crystal	space group	theory	remark	result
BaZnSnS4	Fdd2	r²SCAN+rVV10	-	heat of formation -1.25 eV per atom
Ba2ZnAl7	P-4m2	DFT (r2SCAN)	-	shear modulus 35.2 GPa; Young's modulus E 86.8 GPa; Poisson's ratio σ 0.23; crystallographic density Dx 3.76 g/cm^3; bulk modulus under hydrostatic loading 53.7 GPa; universal anisotropy factor AU 0.13
PrLuO3	Pnma	hybrid DFT (HSE06)	4f levels left out	calculated VBM–CBM gap 6.17 eV
Ag2HgSeBr2	Cmc21	r²SCAN+rVV10	-	electron density-of-states effective mass 0.29 m_e; effective DOS Nc (T = 300 K) 3.9e+18 per cm³; E_CB2 − E_CB1 0.51 eV; effective mass (holes) 1.7 m_e; hole density-of-states effective mass 3.8 m_e; effective density of states at the valence band edge at 300 K 1.9e+20 per cm³